Bi4In2S9 (space group P-3c1); r²SCAN+rVV10; lattice thermal conductivity in its best direction at 300 K by the Boltzmann equation in r2SCAN 1.43 W/(m K)
Nb2BS MAX phase; phonons alone in r²SCAN, at 300 K; mean free path of electrons at 300 K in r2SCAN, with any correction for spin-orbit coupling 7.3 nm; phonon-limited resistivity at 300 K 19.12 μΩ cm